Calculated properties

## Pb3Bi2Po2S4 (R-3m)
DFT-HSE06 results
calculated minimum direct band gap: 0.66 eV
calculated electronic band gap E_g with SOC included: 0.00 eV

## HfNiAuAl (P-3m1)
DFT-r2SCAN results
unscreened Drude plasma frequency ħω_p: 3.46 eV
unscreened plasma energy (minimum over polarisation directions): 2.31 eV
lowest plasmon frequency: 14.30 eV
solar-weighted absorptance of an optically thick sample: 50 %
luminous transmittance T_lum for a 10 nm thin film: 29 %
width of the hyperbolic frequency range: 0.00 eV

## yttrium palladium oxide (Y3PdO) (Cmcm)
DFT-r2SCAN results
absorptive part of the interband relative permittivity at 0.5 eV: 59
absorptive part of the interband relative permittivity at 0.75 eV: 27
absorptive part of the interband relative permittivity at 1 eV: 21
absorptive part of the interband relative permittivity at 1.25 eV: 23
absorptive part of the interband relative permittivity at 1.5 eV: 21
absorptive part of the interband relative permittivity at 2 eV: 15

## Y3Ag2Zn9 (Immm)
DFT-r2SCAN results
yttrium 4d density of states at the Fermi energy per eV per yttrium atom: 1.14
silver 4d density of states at the Fermi energy per eV per silver atom: 0.044
zinc 3d density of states at the Fermi energy per eV per zinc atom: 0.009

## Cr3Fe3GeAs2 (P-62m)
DFT-r2SCAN results
enthalpy of formation: -0.1 eV per atom

## CaSc2In2 intermetallic (P4/mbm)
DFT-r2SCAN results
magnetic moment: 0.0 Bohr magnetons per atom

## La3AgAl intermetallic (C2/m)
DFT-r2SCAN results
number of electrons in occupied 5d states per La atom: 2.3
mean energy of the filled lanthanum 5d states measured from the Fermi level: -1.40 eV
number of electrons in occupied 4f states per La atom: 0.1
mean energy of the filled lanthanum 4f states measured from the Fermi level: -1.00 eV
number of electrons in occupied 4d states per Ag atom: 9.7
mean energy of the filled silver 4d states measured from the Fermi level: -5.05 eV

## Y5Tl4In (P4/mmm)
DFT-r2SCAN results
resistivity–mean free path product along the worst axis: 31.2 ×10⁻¹⁶ Ω m²
degree of spin polarization of the current: 0.0 %

## CaAgAu4In2 (R-3m)
DFT-r2SCAN results
EFG tensor eigenvalue V_zz for Ca: 0.04 ×10²¹ V/m²
EFG tensor eigenvalue V_zz for Ag: 0.49 ×10²¹ V/m²
EFG asymmetry (Ag): 0.00
EFG tensor eigenvalue V_zz for In: 8.62 ×10²¹ V/m²
EFG asymmetry (In): 0.00
magnitude of C_Q(In): 161 MHz

## Na2CdOTe (P4/mmm)
DFT-r2SCAN results
n-type DOS effective mass: 0.18 m_e
effective density of states in the conduction band at 300 K: 1.9e+18 cm⁻³
hole effective mass m_p*: 1.0 m_e
DOS effective mass m*_DOS (holes): 4.3 m_e
effective valence band density of states (300 K): 2.2e+20 cm⁻³
energy separation between the two highest valence bands: 0.09 eV

## Zn2PtO4 (Imma)
DFT-r2SCAN results
n-type DOS effective mass: 0.47 m_e
effective density of states in the conduction band at 300 K: 8e+18 cm⁻³
spacing of the two lowest CBs: 0.99 eV
hole effective mass m_p*: 1.6 m_e
DOS effective mass m*_DOS (holes): 1.9 m_e
effective valence band density of states (300 K): 6.5e+19 cm⁻³

## neptunium titanium sulfide (NpTi4S8) (R-3m)
DFT-r2SCAN results
total DOS at the Fermi energy calculated with SOC: 0.40 per eV per atom